Within DFT-r2SCAN, Fe on Hf's site in monoclinic HfO2 (P21/c) (net spin 6 μB at charge +2 and 5 μB at charge +1) (remark: the same atoms are lower as another defect; the spin is unsure; one charge would lose its carrier to a band; the host also self-traps holes; from an extrapolated curve; such barriers missed their lab check, and real ones can be far lower) is found to have a classical capture barrier from the configuration-coordinate curves (hole capture at charge +1) of 0.31 eV and a Marcus capture barrier (hole capture at charge +1) of 0.31 eV.

Os on Si's site in alpha-quartz SiO2 (P3221) (net spin 2 μB at charge -2 and 3 μB at charge -3) was studied in DD-r2SCAN (remark: a lower electronic state was found; an unsure charge correction; such barriers missed their lab check, and real ones can be far lower), where its classical capture barrier from the configuration-coordinate curves (electron capture at charge -2) equals 0.00 eV and its Marcus capture barrier (electron capture at charge -2) equals 0.01 eV.

Within DD-r2SCAN, Sb(Si) in beta-silicon nitride (#176) (net magnetization 1 μB (q = 0), 0 μB (q = -1), metastable geometry for q = 0) (remark: it has rearranged away from the named sites; one charge is never the lowest (negative U); from an extrapolated curve; such barriers missed their lab check, and real ones can be far lower) is found to have a classical capture barrier from the configuration-coordinate curves (hole capture at charge -1) of 0.63 eV.

B on Ga's site next to a vacancy of Ga in wurtzite GaN (P63mc) (net spin 2 μB at charge -1 and 1 μB at charge -2) was studied in DD-r2SCAN (remark: from an extrapolated curve; such barriers missed their lab check, and real ones can be far lower), where its classical capture barrier from the configuration-coordinate curves (electron capture at charge -1) equals 0.30 eV and its classical capture barrier from the configuration-coordinate curves (hole capture at charge -2) equals 1.31 eV.